DFT results

## HgBeTe2 (space group I-42d), interstitial Hg
r²SCAN+rVV10 with HSE06 band edges results
remark: further charges may be stable
ε(2+/0) − Ev: 1.00 eV
Ec − ε(2+/0): 0.91 eV

## Cu3Ga3Te4Se2 (space group C2), N on Te's site, site 4c at 0.08 0.25 0.56
hybrid DFT (HSE06) results
ε(0/−) − Ev: 0.03 eV
Ec − ε(0/−): 1.28 eV

## ordered Hg0.5Cd0.5S (space group Pna21), Li replacing Cd (Li_Cd)
r²SCAN+rVV10 with HSE06 band edges results
ε(+/−) − Ev: 0.17 eV
Ec − ε(+/−): 1.16 eV

## zircon (ZrSiO4), Y-Y pair (Y_Zr–Y_Zr)
PBE0 results
ε(0/−) − Ev: 0.89 eV
ε(−/2−) − Ev: 1.13 eV

## α-TeO2 (space group P41212), interstitial Cu
r²SCAN with HSE06 band edges results
ε(3+/2+) − Ev: 0.23 eV
Ec − ε(3+/2+): 3.93 eV
ε(2+/+) − Ev: 1.48 eV
Ec − ε(2+/+): 2.68 eV
ε(+/−) − Ev: 2.88 eV
Ec − ε(+/−): 1.28 eV

## K3AlP2 (potassium aluminum phosphide) (space group P-1), Al on the P site (Al_P), 2i position, fractional coordinates 0.5, 0.83, 0.32
DD-RSH-CAM results
ε(+/0) − Ev: 0.42 eV
Ec − ε(+/0): 1.49 eV
ε(0/−) − Ev: 1.16 eV
Ec − ε(0/−): 0.75 eV

## C12H12Br2CdN2O2 (space group P-1), H vacancy, site 2i at 0.39 0.61 0.15
hybrid DFT (HSE06) results
remark: further charges may be stable
ε(+/0) − Ev: 1.55 eV
Ec − ε(+/0): 1.93 eV

## Ag2InGaSe4 (space group I-4), Sn on In's site
r²SCAN+rVV10 with HSE06 band edges results
ε(+/0) − Ev: 1.17 eV
Ec − ε(+/0): 0.02 eV